Calculated properties

Within r2SCAN+rVV10, triclinic C₁₄H₁₇Cl₃CuN₂O₂ [P1̄] is found to have an enthalpy of formation of -0.18 eV per atom. Ag2Zn3Al3 [R32] was studied in r²SCAN, where its enthalpy of formation equals 0.01 eV per atom.